In2GeSTe2 (I4mm, #107)
functional: PBEsol
N(E) within ~0.2 eV of EF: 0.473 states/eV per atom

K2SiAs2 (Ibam), neutral H interstitial, 30-atom cell
functional: HSE06
computed largest energy gap near the Fermi level: 1.531 eV
computed electronic gap between occupied and empty levels: 0.000 eV

stannite copper cadmium tin selenide, ruthenium substitutional on copper, sublattice concentration 1/8
functional: PBEsol
remark: doubtful
net μ_spin per cell: 0.168 μ_B
maximum local spin moment: 0.079 μ_B

LaRh2P2 (I4/mmm, #139), neutral phosphorus-on-rhodium antisite defect (4-fold site), 30-atom host supercell, chemical potentials taken from the elemental phases
functional: MACE-MPA-0 (machine-learned potential)
defect formation enthalpy ΔHf: 1.91 eV

Na4In3RhSe8 (R-3m)
functional: r2SCAN
excess enthalpy over a mechanical mixture of R-3m NaRhSe2 and R-3m NaInSe2: 12.48 meV per atom

PtPd2Au (R-3m, #166), (10-10) surface plane, 8.0 Å thin film
functional: r²SCAN+SOC
N(E) within ~0.2 eV of EF: 1.311 states/eV per atom

Ta5Co (Cmmm, #65), (010) surface plane, 13.3 Å thin film
functional: r²SCAN+rVV10
work function φ: 4.78 eV

cubic uranium nitride
functional: LDA
K0: 255 GPa
measured: bulk modulus 203 GPa

Co2AlSi (Fm-3m, #225), gallium substitutional on silicon, sublattice concentration 1/8
functional: r2SCAN
substitution energy: 0.63 eV

PdAuAg4 (C2/m, #12), (010) surface plane, 6.1 Å thin film
functional: EAM (force field)
surface energy γ: 1.09 J/m²

Ti3Cu2Ga (P4/mmm)
functional: LDA
computed energy band gap: 0.00 eV

Ca2NbN3 (C2/c, #15), (001) surface plane, 10.5 Å thin film
functional: r2SCAN
ionization potential: 3.67 eV

Cu2CdGeS3Te (Cm, #8), chlorine substitutional on sulfur (site 1 of 2), sublattice concentration 1/12
functional: PBEsol
substitution energy: 0.30 eV

CuMnZrS4 (Imma)
functional: r2SCAN
lattice parameter along the a axis: 7.275 angstrom
length of lattice vector b: 7.310 angstrom
unit cell dimension c: 10.12 angstrom

Ba2CoN2, (001) film, about 13 Å thick (on the ordered crystal's own axes), with O for the outermost N
functional: LDA
N(E) within ~0.2 eV of EF: 0.236 states/eV per atom
DOS spin polarization near EF: -46.80 %
maximum local spin moment: 1.469 μ_B

Nb3Al5 (P4/mmm, #123), gallium substitutional on aluminum (next to 6 Al and 6 Nb), sublattice concentration 1/20
functional: r2SCAN
substitution energy: 0.15 eV